DFT results

- RbGeI3 [P212121, No. 19]: r²SCAN+rVV10 density ρ 4.69 g/cm^3, energy above the convex hull of competing phases -16 meV/atom, cohesive energy per atom 2.74 eV/atom